Formula & Symmetry & Theory & Magnetic moment [μB/atom] \\
\hline
potassium chromium sulfide (KCr5S8) & No. 12 & r²SCAN & 0.00 \\
cobalt aluminum chromium sulfide (CoAl2Cr3S8) & No. 160 & r²SCAN & 0.00 \\
rodolicoite (iron phosphate) & - & r²SCAN+U & 0.00 \\
barium aluminum ruthenium oxide (Ba2AlRuO6) & No. 225 & r²SCAN & 0.00 \\
tetragonal spinel CuRh2O4 & - & r²SCAN & 0.14 \\
SrBiMnFeO6 & R3 & r²SCAN+U & 0.80 \\
Ca2CuO2Br2 & No. 139 & r²SCAN+rVV10 & 0.00 \\
BiIrO4 & P21/c & r²SCAN & 0.00 \\